HSE06, with r2SCAN's spin-orbit correction run on rhombohedral Cd5Te4S (R3m) finished: calculated absorber band gap in the cell = 0.93 eV
a photovoltaic cell's simulation (drift-diffusion, with HSE06's gap and AMSET on r2SCAN's bands) run on orthorhombic Mg2Cd3TeS4 (Cmc21), light: lamp, lifetime: 1, gap: HSE06, bands: semilocal finished: η_cell under lamp irradiation = 6.5 %, open-circuit voltage under lamp illumination = 1.33 V, short-circuit current per unit incident power under lamp illumination = 61 mA/W, fill factor (FF) under the lamp = 80 %
HSE06 run on monoclinic lithium calcium bromide LiCaBr3 (P21/m) finished: calculated direct gap Eg^dir = 5.97 eV, calculated Eg (with SOC) = 5.84 eV
PBEsol run on ThCr2Si2-type SrCo2Si2 (I4/mmm) finished: ΔHf = -0.6 eV per atom
r2SCAN+U run on MnAsO3 (Pnma) finished: volume per atom = 14 Å3/atom
r2SCAN run on rhombohedral Ba3In(BO3)3 (R-3) finished: volume per atom = 14 Å3/atom
PBEsol run on hexagonal Sc-Ru compound Sc5Ru3 (P63/mcm) finished: ΔHf = -0.4 eV per atom
r2SCAN run on rhombohedral SrCa2(PO4)2 (R-3m) finished: K0 = 106 GPa